Q: What does GGA-PBEsol give for a neutral P-site vacancy (V_P) in a sheet of F2O6P2Zr (pure-element reservoirs, 33-atom supercell)?
A: The E_form is 12.71 eV.

Q: What does DFT-LDA give for a neutral S-on-Cd antisite defect (S_Cd) in CdS2Se2Zn3 (No. 6) (pure-element reservoirs, 32-atom supercell) (remark: doubtful: it includes the strain energy of another functional's geometry)?
A: The E_form is 2.99 eV.

Q: What does SevenNet-l3i5 (machine-learned potential) give for a neutral He interstitial in Ti2VB2 (P4/mbm) (30-atom cell, from the pure elements) (remark: doubtful)?
A: The E_form is 2.42 eV.

Task: estimate the GGA-PBEsol result for a neutral Zn-on-Cd antisite defect (Zn_Cd) (site 1 of 3) in Cd3S4TeZn2 (No. 44) (pure-element reservoirs, 30-atom supercell).
Answer: E_form -0.22 eV

Q: What does r2SCAN+SOC give for a neutral S-site vacancy (V_S) in SZr2 (No. 194) (24-atom simulation cell, S-rich chemical potentials) (remark: doubtful: it includes the strain energy of another functional's geometry)?
A: The E_form is 4.75 eV.

Q: What does r2SCAN+rVV10 give for a neutral Au-on-Ag antisite defect (Au_Ag) (site 3 of 7) in Ag7Au3In2 (No. 156) (pure-element reservoirs, 48-atom supercell)?
A: The E_form is -0.19 eV.

Q: What does BEEF-vdW give for a neutral Nb vacancy (9-fold site) in Nb4Ru5Ir (P-1) (30-atom cell, from the pure elements) (remark: doubtful: it includes the strain energy of another functional's geometry)?
A: The E_form is 2.82 eV.

Task: estimate the PET-OMat-S (machine-learned potential) result for a neutral Ga-site vacancy (V_Ga) (next to 3 N) in AsGa3N2 (No. 186) (pure-element reservoirs, 48-atom supercell).
Answer: E_form 1.07 eV

Task: estimate the PET-MAD-S 1.6 (machine-learned potential) result for a neutral La-site vacancy (V_La) (16-fold site) in Ag2La3Pt7 (No. 12) (pure-element reservoirs, 36-atom supercell).
Answer: E_form 2.21 eV

Q: What does r2SCAN meta-GGA give for a neutral Pt-on-Mg antisite defect (Pt_Mg) in Mg3PtSi2Y3 (No. 189) (pure-element reservoirs, 27-atom supercell)?
A: The E_form is -0.75 eV.

Task: estimate the rMS-RPBEl result for a neutral Au-on-Ca antisite defect (Au_Ca) in Au2CaMg2 (No. 123) (pure-element reservoirs, 30-atom supercell) (remark: doubtful: it includes the strain energy of another functional's geometry).
Answer: E_form 2.58 eV

Task: estimate the r2SCAN meta-GGA result for a neutral Ge-site vacancy (V_Ge) (next to 4 Si) in Ge2Si5Sn3 (No. 44) (pure-element reservoirs, 30-atom supercell).
Answer: E_form 3.75 eV

Q: What does WC give for a neutral H interstitial defect (H_i) in Cd5Mg2S8Zn (No. 8) (pure-element reservoirs, 32-atom supercell) (remark: doubtful: it includes the strain energy of another functional's geometry)?
A: The E_form is 1.92 eV.

Task: estimate the SevenNet-0 (machine-learned potential) result for a neutral Ge-site vacancy (V_Ge) (site 1 of 3) in Ge3Si10Sn (No. 160) (pure-element reservoirs, 42-atom supercell) (remark: doubtful).
Answer: E_form 2.35 eV

Q: What does HSE06 hybrid DFT give for a neutral Nb-on-K antisite defect (Nb_K) (site 2 of 2) in K3Nb2O9Ti (No. 164) (pure-element reservoirs, 30-atom supercell) (remark: doubtful: it includes the strain energy of another functional's geometry)?
A: The E_form is -3.72 eV.

Task: estimate the HSE06 hybrid DFT result for a neutral Au-site vacancy (V_Au) in Au2SnTi (No. 123) (pure-element reservoirs, 32-atom supercell) (remark: doubtful: it includes the strain energy of another functional's geometry).
Answer: E_form 0.86 eV

Task: estimate the MACE-MPA-0 (machine-learned potential) result for a neutral Pd-on-Cr antisite in CrPd9Cu2 (P4/mmm) (48-atom cell, from the pure elements) (remark: not the ground state).
Answer: E_form 0.29 eV

Q: What does PET-OMat-S+D3(BJ) (machine-learned potential) give for a neutral N vacancy (next to 1 In, 1 Sc and 4 Y) in Y2ScInN4 (Cmmm) (32-atom cell, from the pure elements)?
A: The E_form is 2.94 eV.

Q: What does r2SCAN+D3(BJ)-ATM give for a neutral Sc vacancy (site 1 of 2) in ScAlN2 (P2/m) (24-atom cell, from the pure elements) (remark: doubtful: it includes the strain energy of another functional's geometry)?
A: The E_form is 9.51 eV.

Q: What does HSE06 hybrid DFT give for a neutral Cu interstitial in BeCu2Cl4 (I-42m) (35-atom cell, from the pure elements) (remark: doubtful: it includes the strain energy of another functional's geometry)?
A: The E_form is 2.85 eV.

Q: What does PET-MAD-S 1.6 (machine-learned potential) give for a neutral Ge-on-Pd antisite (5-fold site) in La2Pd3AgGe4 (P-4m2) (30-atom cell, from the pure elements)?
A: The E_form is 1.13 eV.

Q: What does AM05 give for a neutral Ba-site vacancy (V_Ba) in trigonal BaSi2 (27-atom simulation cell, Ba-rich chemical potentials) (remark: doubtful: it includes the strain energy of another functional's geometry)?
A: The E_form is 2.86 eV.

Task: estimate the HSE06 hybrid DFT result for a neutral Cu-site vacancy (V_Cu) in Al2CuMo (No. 123) (pure-element reservoirs, 32-atom supercell) (remark: doubtful: it includes the strain energy of another functional's geometry).
Answer: E_form 1.48 eV

Task: estimate the GGA-PBEsol result for a neutral Se-site vacancy (V_Se) (site 5 of 6) in GeIn2Na2Se6 (No. 9) (pure-element reservoirs, 44-atom supercell).
Answer: E_form 1.92 eV